## Ag₂CuAl₄ in R3m
EAM (force field) results
remark: doubtful: it relaxed to a cell whose proportions differ from the given one's by over 8%
C44: 27.79 GPa
νH: 0.360
isotropic aggregate VP: 5.125 km s⁻¹
polycrystalline shear wave velocity: 2.397 km s⁻¹
elastic-constant Debye temperature TD: 318.5 K

## CrV₂ZnN in P4/mmm
r2SCAN results
remark: doubtful
C44: 71.81 GPa
largest local magnetic moment (spin contribution): 2.253 μB